First-principles data

A C atom (in a molecule with no bond to the surface; bonded to 2 O and C) of intact adsorbed EtCOOH on amorphous SiO₂ surface at a coverage of 4.1 OH per nm² (coverage 0.69 per nm²) was studied in r2SCAN on r2SCAN+rVV10 geometries (remark: one small patch, and a learned potential made the glass; the surface is metastable, as it has a lower form), where its ground-state q_Bader(C) equals 1.59 e, its Bader atomic charge q(C) in the core-hole final state, hole charge counted equals 0.49 e and its extra electrons in the adsorbate's Bader volumes with the core hole relative to the ground state (overestimate of charge transfer) equals 0.09. Within rev-vdW-DF2, the reaction AlH3(N(CH3)3)* → AlH3* + N(CH3)3* on Al/Ni-terminated NiAl(110) precovered with 4.3 CO per nm² (0.94 nm² cell) (remark: this method missed its lab check on clean surfaces' barriers) is found to have an energy barrier for the surface reaction from the adsorbed initial state of 0.91 eV and an ETS − E(gas-phase reactant) of -1.16 eV. Zr on Hf's site next to interstitial H in monoclinic HfO2 (P21/c) (net spin 0 μB at charge +1 and 1 μB at charge 0) was studied in r²SCAN (remark: one charge is never the lowest (negative U); such values missed their lab check), where its reorganization energy in charge state +1, from the optimized geometry of charge state 0 equals 0.85 eV, its SHR in charge state +1, from the geometry of charge state 0 equals 18, its ħω_eff, charge state q = +1, along the +1/0 configuration coordinate equals 38 meV and its ħω_eff, charge state q = 0, along the +1/0 configuration coordinate equals 32 meV. Within transition-state theory on r2SCAN+rVV10, the reaction MoO2Cl2 → MoO2Cl* + Cl* at a full inhibitor layer of hexafluoroacetylacetone (enol) (bound by Hhfac → C5HO2F6* + ½ H2; 2.6 per nm²), less one molecule per cell, on bare Mo(110) (1.54 nm² cell, gas at 10 Pa) (remark: not checked against measurements; with estimated vibrations) is found to have a log10(ν / s⁻¹) of the reaction out of the adsorbed state at 400 °C of 13.2 and a log k (base 10, k in s⁻¹) for the surface reaction from the adsorbed state at 400 °C of 11.9.